r2SCAN run on Ga2NiY (Cmcm, #63) finished: formation energy from the elements = -0.69 eV per atom
r2SCAN shifted to the HSE06 gap run on TmLaS3 (P2_1/m, #11) finished: long-wavelength limit of the optical refractive index n_∞ = 2.56, optical permittivity ε_opt = 6.54, n at 589 nm = 2.75, optical anisotropy Δn in the long-wavelength limit = 0.016, optical anisotropy Δn (589 nm) = 0.026, photon energy at which the direct absorption coefficient reaches 1 μm⁻¹ = 2.41 eV
r2SCAN run on Sn8Fe7 (P2/m, #10) finished: formation energy from the elements = 0.13 eV per atom
r2SCAN run on BaScIn2 (P4/mmm) finished: barium electric field gradient (V_zz) = -11.7 ×10²¹ V/m², quadrupole asymmetry parameter for barium = 0.00, Ba quadrupolar coupling constant C_Q (absolute value) = 66.6 MHz, highest zero-field quadrupole resonance frequency of the Ba nuclei = 33.3 MHz, scandium electric field gradient (V_zz) = 2.51 ×10²¹ V/m², quadrupole asymmetry parameter for scandium = 0.00
HSE06 run on PuNa2Br5 (Cmcm, #63) finished: calculated minimum direct band gap = 3.53 eV
r2SCAN run on Bi3LiO4At2 (Amm2, #38) finished: NN Li–O separation = 2.11 Å, NN Bi–O separation = 2.26 Å, NN Bi–At separation = 3.57 Å
r2SCAN run on PtAc2O4 (Cmce, #64) finished: mean atoms-in-molecules (AIM) charge on Pt = 0.70 e, mean atoms-in-molecules (AIM) charge on Ac = 2.24 e, mean atoms-in-molecules (AIM) charge on O = -1.29 e
r2SCAN run on ZrCuGa (P63/mmc) finished: Ga 4p orbital occupancy per atom = 2.4, barycentre of the filled part of the Ga 4p band referenced to the Fermi energy = -3.35 eV
r2SCAN run on MnHf2 (P-3m1, #164) finished: absorption cross section per particle volume (C_abs/V) for a small sphere immersed in water, 400 to 700 nm = 15 μm²/μm³, absorption cross section per particle volume (C_abs/V) for a small sphere immersed in water, 700 to 1350 nm = 4.2 μm²/μm³
r2SCAN run on Ta3HfC4 (Pm-3m, #221) finished: K_0 = 316 GPa
r2SCAN run on YAl3 (P63/mmc) finished: Im ε_inter at ħω = 0.5 eV = 50, Im ε_inter at ħω = 0.75 eV = 46, Im ε_inter at ħω = 1 eV = 42, Im ε_inter at ħω = 1.25 eV = 35, Im ε_inter at ħω = 1.5 eV = 33, Im ε_inter at ħω = 2 eV = 31
r2SCAN run on AlCoTa4 (P4/mcc, #124) finished: absorption cross section per particle volume (C_abs/V) for a small sphere immersed in water, 400 to 700 nm = 12 μm²/μm³, absorption cross section per particle volume (C_abs/V) for a small sphere immersed in water, 700 to 1350 nm = 4.0 μm²/μm³
r2SCAN+rVV10 run on ZrBa2OSe3 (Immm, #71) finished: K_0 = 67 GPa
r2SCAN+rVV10 run on yttrium tribromide (R-3, #148) finished: density of states effective mass for electrons = 7.9 m_e, effective density of states in the conduction band at 300 K = 5.6e+20 per cm³, CB1–CB2 separation = 0.00 eV, effective mass of holes = 1.5 m_e, density-of-states mass m_d* for holes = 2.2 m_e, effective density of states in the valence band at 300 K = 8.3e+19 per cm³
r2SCAN+rVV10 run on C20H26CuN4O8 (P-1, #2) finished: copper electric field gradient (V_zz) = 4.37 ×10²¹ V/m², quadrupole asymmetry parameter for copper = 0.77, Cu quadrupolar coupling constant C_Q (absolute value) = 23.2 MHz, highest zero-field quadrupole resonance frequency of the Cu nuclei = 12.7 MHz
r2SCAN run on Cr4ZnSe8 (F-43m, #216) finished: d ln μ/d ln V of the magnetic moment μ = 0.61, bulk modulus = 57.3 GPa